{"compound": "initially bare Si(100), with buckled dimers (p(2×2)), then modified (added HF: 1.7 per nm²)", "system": "recoil ejection of H from the surface, kick along the outward normal to the H atom, which has 1 H-Si bond to the surface and lies 0.07 Å below the highest atom, 1.18 nm² cell at 0 K", "method": "r2SCAN meta-GGA", "remark": "on a coarse k-mesh that may miss the band edges", "calculated pre-kick E_gap of the slab [eV]": 0.79}
{"compound": "restructured amorphous Si3N4 with fluorine and NH", "system": "recoil ejection of N from the surface, N recoil perpendicular to and away from the surface, site 1.35 Å below the outermost atom, 3 N–Si surface bonds, cell area 1.16 nm², 0 K", "method": "r2SCAN meta-GGA", "remark": "a learned potential made the glass; on a coarse k-mesh that may miss the band edges", "calculated pre-kick E_gap of the slab [eV]": 4.46}